crystal  case  theory  remark  intensity-weighted average harmonic wavenumber [cm-1]
NH$_{2}$-functionalized (101) face of α-cristobalite SiO$_{2}$ (4.9 groups/nm²)  band of the C-C stretch of CH3 bonded to C (mixed with the N-C stretch of CH2 bonded to C and N; the lower in wavenumber of 2 such; 2 modes per cell) at the reacting site after the step N-H* + Hf(NEtMe)4 → N-Hf(NEtMe)3* + HNEtMe, cell area 1.6 nm²  rev-vdW-DF2  such values missed their lab check in r2SCAN+rVV10; one of several forms of this termination; the product may have lower forms  861